Calculated properties

Q: What does r2SCAN, on the structure from HSEsol, of the electrons alone, at long wavelengths give for Ag4ZrS4 in I-42m?
A: The refractive index in r2SCAN is 2.525 and the birefringence in r2SCAN is 0.079.

Q: What does hybrid DFT (HSE06) give for KEuO2 in R-3m?
A: The computed band gap is 3.27 eV.